Simulation summary

At the LDA level, a neutral Zr-site vacancy (V_Zr) (13-fold site) in Sn2AuZr6 in P31m (27 atoms per supercell) shows an average DOS within approximately ±0.4 eV of the Fermi level of 1.121 states/eV per atom.